Computed values

We ran r2SCAN + spin-orbit coupling on Mg2HgSe3 (space group Cc) and found that its electrical conductivity per relaxation time σ/τ of the undoped material in its most conductive direction at 900 K is 0.00022 ×10¹⁸ per Ω m s, its undoped electrical conductivity over relaxation time along the second principal axis at 900 K is 0.00018 ×10¹⁸ per Ω m s and its lowest principal conductivity over scattering time at 900 K without doping is 0.00017 ×10¹⁸ per Ω m s.

When Sc₄O₄Se₃ (space group Amm2, orthorhombic) is calculated with r2SCAN + spin-orbit coupling (remark: The undoped crystal's own electrons and holes change the coefficient by 10 μV/K or more up to 10¹⁸ per cm³ at 900 K, and the second set's often at heavier doping and lower temperature too. Those values hang on the gap, and on giving electrons and holes the same relaxation time. r2SCAN usually makes a gap too narrow. HSE06 gives these bands a gap of 1.39 eV), the ratio of electrical conductivity to relaxation time at 600 K without doping is 0.0029 ×10¹⁸ per Ω m s and the ratio of electrical conductivity to relaxation time at 900 K without doping is 0.10 ×10¹⁸ per Ω m s.

We ran r2SCAN + spin-orbit coupling on BiInAl₂S₆ (space group C2/c, monoclinic) and found that its electrical conductivity per relaxation time σ/τ of the undoped material in its most conductive direction at 900 K is 0.00025 ×10¹⁸ per Ω m s, its undoped electrical conductivity over relaxation time along the second principal axis at 900 K is 0.00021 ×10¹⁸ per Ω m s and its lowest principal conductivity over scattering time at 900 K without doping is 0.00013 ×10¹⁸ per Ω m s.

We ran r2SCAN + spin-orbit coupling on chalcopyrite copper indium selenide (space group I4̄2d, tetragonal) (remark: The undoped crystal's own electrons and holes change the coefficient by 10 μV/K or more up to 10¹⁹ per cm³ at 300 K, up to 10²⁰ at 600 K and up to 10²⁰ at 900 K, and the second set's often at heavier doping and lower temperature too. Those values, of which some even have their sign reversed, hang on the gap, and on giving electrons and holes the same relaxation time. r2SCAN can close a real gap) and found that its ratio of electrical conductivity to relaxation time at 300 K without doping is 0.45 ×10¹⁸ per Ω m s, its ratio of electrical conductivity to relaxation time at 600 K without doping is 1.3 ×10¹⁸ per Ω m s and its ratio of electrical conductivity to relaxation time at 900 K without doping is 2.7 ×10¹⁸ per Ω m s.

We ran r2SCAN + spin-orbit coupling on BaSrAuSb (space group F4̄3m, cubic) (remark: The undoped crystal's own electrons and holes change the coefficient by 10 μV/K or more up to 10¹⁹ per cm³ at 900 K, and the second set's often at heavier doping and lower temperature too. Those values hang on the gap, and on giving electrons and holes the same relaxation time. r2SCAN usually makes a gap too narrow. HSE06 gives these bands a gap of 0.85 eV) and found that its ratio of electrical conductivity to relaxation time at 600 K without doping is 0.010 ×10¹⁸ per Ω m s and its ratio of electrical conductivity to relaxation time at 900 K without doping is 0.25 ×10¹⁸ per Ω m s.

We ran r2SCAN + spin-orbit coupling on BaPdS₂ (space group Cmcm, orthorhombic) (remark: The undoped crystal's own electrons and holes change the coefficient by 10 μV/K or more up to 10¹⁸ per cm³ at 300 K, up to 10¹⁹ at 600 K and up to 10²⁰ at 900 K, and the second set's often at heavier doping and lower temperature too. Those values, of which some even have their sign reversed, hang on the gap, and on giving electrons and holes the same relaxation time. r2SCAN usually makes a gap too narrow. HSE06 gives these bands a gap of 1.19 eV) and found that its ratio of a-axis electrical conductivity to relaxation time at 300 K without doping is 0.0041 ×10¹⁸ per Ω m s, its ratio of a-axis electrical conductivity to relaxation time at 600 K without doping is 0.24 ×10¹⁸ per Ω m s, its ratio of a-axis electrical conductivity to relaxation time at 900 K without doping is 1.3 ×10¹⁸ per Ω m s, its σbb/τ at zero doping and T = 300 K is 0.0030 ×10¹⁸ per Ω m s, its σbb/τ at zero doping and T = 600 K is 0.16 ×10¹⁸ per Ω m s and its σbb/τ at zero doping and T = 900 K is 0.67 ×10¹⁸ per Ω m s.

When Nb₂Ru₃Ge₂ (space group R3m, rhombohedral) is calculated with r2SCAN + spin-orbit coupling (remark: The undoped crystal's own electrons and holes change the coefficient by 10 μV/K or more up to 10¹⁸ per cm³ at 300 K, up to 10¹⁹ at 600 K and up to 10²⁰ at 900 K, and the second set's often at heavier doping and lower temperature too. Those values, of which some even have their sign reversed, hang on the gap, and on giving electrons and holes the same relaxation time. HSE06 gives these bands a gap of 0.69 eV), the ratio of electrical conductivity to relaxation time at 300 K without doping is 0.021 ×10¹⁸ per Ω m s, the ratio of electrical conductivity to relaxation time at 600 K without doping is 0.70 ×10¹⁸ per Ω m s and the ratio of electrical conductivity to relaxation time at 900 K without doping is 2.9 ×10¹⁸ per Ω m s.

We ran r2SCAN + spin-orbit coupling on B2 RhAl (space group Pm-3m) (remark: The undoped crystal's own electrons and holes change the coefficient by 10 μV/K or more up to 10²¹ per cm³ at 300 K, up to 10²¹ at 600 K and up to 10²¹ at 900 K, and the second set's often at heavier doping and lower temperature too. Those values, of which some even have their sign reversed, hang on the overlap, and on giving electrons and holes the same relaxation time. HSE06 gives these bands no gap) and found that its ratio of electrical conductivity to relaxation time at 300 K without doping is 500 ×10¹⁸ per Ω m s, its ratio of electrical conductivity to relaxation time at 600 K without doping is 500 ×10¹⁸ per Ω m s and its ratio of electrical conductivity to relaxation time at 900 K without doping is 500 ×10¹⁸ per Ω m s.

We ran HSE06 + spin-orbit coupling on K2AgBi (space group Cmcm) and found that its ratio of a-axis electrical conductivity to relaxation time at 600 K without doping is 0.00011 ×10¹⁸ per Ω m s, its ratio of a-axis electrical conductivity to relaxation time at 900 K without doping is 0.0069 ×10¹⁸ per Ω m s, its σbb/τ at zero doping and T = 600 K is 0.00022 ×10¹⁸ per Ω m s, its σbb/τ at zero doping and T = 900 K is 0.013 ×10¹⁸ per Ω m s, its σc/τ (undoped, 600 K) is 0.00019 ×10¹⁸ per Ω m s and its σc/τ (undoped, 900 K) is 0.013 ×10¹⁸ per Ω m s.

We ran HSE06 + spin-orbit coupling on ordered Mg₀.₇₅Hg₀.₂₅Te (space group P4̄3m, cubic) and found that its ratio of electrical conductivity to relaxation time at 900 K without doping is 0.00015 ×10¹⁸ per Ω m s.

We ran r2SCAN + spin-orbit coupling on Ba₈Bi₄O₁₇ (space group P1, triclinic) (remark: The undoped crystal's own electrons and holes change the coefficient by 10 μV/K or more up to 10¹⁸ per cm³ at 900 K, and the second set's often at heavier doping and lower temperature too. Those values hang on the gap, and on giving electrons and holes the same relaxation time. r2SCAN usually makes a gap too narrow. HSE06 gives these bands a gap of 1.60 eV) and found that its ratio of electrical conductivity to relaxation time at 600 K without doping is 0.00013 ×10¹⁸ per Ω m s and its ratio of electrical conductivity to relaxation time at 900 K without doping is 0.0072 ×10¹⁸ per Ω m s.

When ordered Ba₁.₅Sr₀.₅Si (space group Pmc2₁, orthorhombic) is calculated with r2SCAN + spin-orbit coupling (remark: The undoped crystal's own electrons and holes change the coefficient by 10 μV/K or more up to 10¹⁹ per cm³ at 600 K and up to 10²⁰ at 900 K, and the second set's often at heavier doping and lower temperature too. Those values, of which some even have their sign reversed, hang on the gap, and on giving electrons and holes the same relaxation time. r2SCAN usually makes a gap too narrow. HSE06 gives these bands a gap of 0.60 eV), the ratio of a-axis electrical conductivity to relaxation time at 300 K without doping is 0.00062 ×10¹⁸ per Ω m s, the ratio of a-axis electrical conductivity to relaxation time at 600 K without doping is 0.089 ×10¹⁸ per Ω m s, the ratio of a-axis electrical conductivity to relaxation time at 900 K without doping is 0.58 ×10¹⁸ per Ω m s, the σbb/τ at zero doping and T = 300 K is 0.00031 ×10¹⁸ per Ω m s, the σbb/τ at zero doping and T = 600 K is 0.058 ×10¹⁸ per Ω m s and the σbb/τ at zero doping and T = 900 K is 0.46 ×10¹⁸ per Ω m s.

We ran r2SCAN + spin-orbit coupling on SrSnSeS (space group Pmm2, orthorhombic) (remark: The undoped crystal's own electrons and holes change the coefficient by 10 μV/K or more up to 10¹⁸ per cm³ at 600 K and up to 10¹⁹ at 900 K, and the second set's often at heavier doping and lower temperature too. Those values hang on the gap, and on giving electrons and holes the same relaxation time. r2SCAN usually makes a gap too narrow. HSE06 gives these bands a gap of 0.47 eV) and found that its ratio of electrical conductivity to relaxation time at 300 K without doping is 0.0019 ×10¹⁸ per Ω m s, its ratio of electrical conductivity to relaxation time at 600 K without doping is 0.12 ×10¹⁸ per Ω m s and its ratio of electrical conductivity to relaxation time at 900 K without doping is 0.65 ×10¹⁸ per Ω m s.

When Ag₂CdSnS₄ (space group Pmn2₁, orthorhombic) is calculated with r2SCAN + spin-orbit coupling (remark: The undoped crystal's own electrons and holes change the coefficient by 10 μV/K or more up to 10¹⁹ per cm³ at 900 K, and the second set's often at heavier doping and lower temperature too. Those values hang on the gap, and on giving electrons and holes the same relaxation time. r2SCAN usually makes a gap too narrow. HSE06 gives these bands a gap of 1.41 eV), the ratio of electrical conductivity to relaxation time at 600 K without doping is 0.0030 ×10¹⁸ per Ω m s and the ratio of electrical conductivity to relaxation time at 900 K without doping is 0.063 ×10¹⁸ per Ω m s.

When Rb6AlSb3 (space group P21/m) is calculated with r2SCAN + spin-orbit coupling (remark: The undoped crystal's own electrons and holes change the coefficient by 10 μV/K or more up to 10¹⁸ per cm³ at 600 K and up to 10¹⁹ at 900 K, and the second set's often at heavier doping and lower temperature too. Those values, of which some even have their sign reversed, hang on the gap, and on giving electrons and holes the same relaxation time. r2SCAN usually makes a gap too narrow. HSE06 gives these bands a gap of 0.89 eV), the electrical conductivity per relaxation time σ/τ of the undoped material in its most conductive direction at 600 K is 0.0045 ×10¹⁸ per Ω m s, the electrical conductivity per relaxation time σ/τ of the undoped material in its most conductive direction at 900 K is 0.086 ×10¹⁸ per Ω m s, the undoped electrical conductivity over relaxation time along the second principal axis at 600 K is 0.0041 ×10¹⁸ per Ω m s, the undoped electrical conductivity over relaxation time along the second principal axis at 900 K is 0.075 ×10¹⁸ per Ω m s, the lowest principal conductivity over scattering time at 600 K without doping is 0.0020 ×10¹⁸ per Ω m s and the lowest principal conductivity over scattering time at 900 K without doping is 0.034 ×10¹⁸ per Ω m s.

When Na₂PdH₂ (space group I4/mmm, tetragonal) is calculated with HSE06 + spin-orbit coupling, the ratio of electrical conductivity to relaxation time at 300 K without doping is 43 ×10¹⁸ per Ω m s, the ratio of electrical conductivity to relaxation time at 600 K without doping is 46 ×10¹⁸ per Ω m s and the ratio of electrical conductivity to relaxation time at 900 K without doping is 51 ×10¹⁸ per Ω m s.